zinc-blende silicon carbide, V(C), most favourable atomic arrangement for each defect charge by DD-r2SCAN (remark: not checked against measurements) → minimum principal component of the elastic dipole tensor, charge state +1, Fermi level at the valence band maximum (positive for expansion) -5.5 eV, P2 (principal elastic dipole components ordered P1 ≤ P2 ≤ P3, positive = expansive), q = +1, EF = E_VBM -5.5 eV, largest eigenvalue of the defect force-dipole tensor at charge +1, with the Fermi level at the valence band edge (positive when the defect expands the lattice) 5.6 eV